Computed values

r²SCAN+rVV10 run on Cs2AsTe3 in P21/c finished: bulk modulus B = 15 GPa
r²SCAN+rVV10 run on WSeS in Pnma finished: bulk modulus B = 54 GPa
r²SCAN run on Pd6CuTe in Fm-3m finished: bulk modulus B = 161 GPa
r²SCAN run on Hf2CO in R-3m, #166 finished: bulk modulus B = 221 GPa
r²SCAN run on Mg3Pd4Bi in R-3m, #166 finished: bulk modulus B = 102 GPa
r²SCAN run on Ni2CuB in Cmcm, #63 finished: bulk modulus B = 221 GPa
r²SCAN+rVV10 run on Au2SnF8 in P-1, #2 finished: bulk modulus B = 35 GPa
r²SCAN run on YC (yttrium monocarbide) in Fm-3m, #225 finished: bulk modulus B = 130 GPa
r²SCAN run on Li2Ca2Cu15 in R-3m, #166 finished: bulk modulus B = 104 GPa
r²SCAN+rVV10 run on (C4H3O2N2F)(C2H3OF3) in P2_1, #4 finished: bulk modulus B = 17 GPa
r²SCAN run on LuBi3O6 in R-3, #148 finished: bulk modulus B = 58 GPa
DFT-LDA run on Cu7Zn9 in Pm-3m finished: bulk modulus B = 150 GPa
r²SCAN+rVV10 run on CaSn2Sb2 in R-3m, #166 finished: bulk modulus B = 43 GPa
r²SCAN run on Ti3NiZn2 in P4mm finished: bulk modulus B = 134 GPa
r²SCAN run on CuGa5S8 in P-42m, #111 finished: bulk modulus B = 53 GPa
r²SCAN run on Lu5Co2B6 in R-3m, #166 finished: bulk modulus B = 117 GPa
r²SCAN+rVV10 run on HfGeS in P4/nmm, #129 finished: bulk modulus B = 138 GPa
r²SCAN run on CuPdS2 in P2_1/c, #14 finished: bulk modulus B = 86 GPa
r²SCAN run on Ti4MnPd3 in P4/mmm, #123 finished: bulk modulus B = 165 GPa
r²SCAN run on Ca3Zn2Ge3 in Cmcm, #63 finished: bulk modulus B = 58 GPa
r²SCAN run on V3Sb in Pm-3m, #221 finished: bulk modulus B = 179 GPa
r²SCAN run on YRe2 in P6_3/mmc, #194 finished: bulk modulus B = 214 GPa
r²SCAN run on ScPd in Pm-3m, #221 finished: bulk modulus B = 122 GPa
r²SCAN run on TlCu2O2 in Imma, #74 finished: bulk modulus B = 62 GPa